Formula, Symmetry, Case, Theory, Remark, Result
Mo2 Ni1 Ru1, "Pmm2, #25", -, DFT (r2SCAN), -, formation energy 0.06 eV/atom
Cu1 La1 Pd1 Y1, "F-43m, #216", -, DFT-PBEsol, -, formation energy -0.44 eV/atom
Cs3AgO2, Ibam, -, MACE-MPA-0 (machine-learned potential), without LO-TO splitting, highest zone-center phonon 432 cm-1
Cd1 P1 Sb1 Sr2, "Cmc21, #36", with the lattice vectors of Sr2CdAsSb, hybrid DFT (HSE06), -, computed band gap 0.95 eV
Cu5 Ge1, "R32, #155", ε_biax = +0.8% in the (0001) plane, r2SCAN-L, -, "density of states within about 0.2 eV of the Fermi level 0.297 states/eV per atom; energy relative to the unstrained cell 1.305 meV/atom; mean in-plane stress, positive in tension 1.798 GPa"
Al2 N1 P1, "P3m1, #156", pressurized to 3 GPa, hybrid DFT (HSE06), -, volume 14.6 Å³/atom
Al3 Ti2 Zn1, "P63/mmc, #194", -, hybrid DFT (HSE06), -, computed band gap 0.00 eV
Be5 S1 Te4, "R3m, #160", ε_biax = -1% in the (10-10) plane, SevenNet-l3i5 (machine-learned potential), -, "energy relative to the unstrained cell 1.323 meV/atom; mean in-plane stress, positive in tension -1.026 GPa"
Pt5Zn, P4/mmm, -, DFT-PBEsol, -, "resistivity times mean free path, ρλ (in the basal plane) 5.302 10⁻¹⁶ Ω m²; resistivity times mean free path, ρλ (along c) 10.20 10⁻¹⁶ Ω m²; Poisson's ratio (Hill average) 0.378; longitudinal speed of sound in a polycrystal 4.212 km/s; transverse speed of sound in a polycrystal 1.866 km/s; elastic Debye temperature 256.0 K"
Cl1 I5 Ir2 P3 Rh1, "Cm, #8", -, DFT (LDA), -, volume 23.7 Å³/atom
Zr3V2Zn, P4/mmm, -, hybrid DFT (HSE06), not the ground state; doubtful: it relaxed to a cell whose proportions differ from the given one's by over 8%, volume 18.6 Å³/atom
NbSbO5, P4/n, -, DFT-PBEsol, doubtful: two programs disagree under PBEsol, mean lattice thermal conductivity at 300 K 3.691 W/(m K); lattice thermal conductivity across the c axis at 300 K 3.729 W/(m K); lattice thermal conductivity along the c axis at 300 K 3.615 W/(m K); mean lattice thermal conductivity at 300 K with a single isotope of each element 3.695 W/(m K); birefringence (extraordinary less ordinary index) -0.051